Computed values

orthorhombic mercury(II) sulfate (Pmn2₁), temperature: 200 | Boltzmann equation in PET-MAD, on a structure that the potential relaxed and DFT didn't | average lattice thermal conductivity at 200 K from the Boltzmann transport equation with a machine-learned potential: 1.29 W/(m·K) | κph at 200 K along the most thermally conductive direction, from the BTE using a machine learning potential (MLP): 1.48 W/(m·K) | lowest directional lattice thermal conductivity at 200 K from the Boltzmann transport equation with a machine-learning interatomic potential: 1.18 W/(m·K) | ratio of κL along the most conductive direction to that along the least conductive at 200 K (Boltzmann transport, ML interatomic potential): 1.25 | direction-averaged LTC in the isotopically pure limit at 200 K (MLP-based phonon BTE): 1.29 W/(m·K) | mean ratio of phonon linewidth to phonon frequency at 200 K from the Boltzmann equation with MLIP force constants: 6.8 %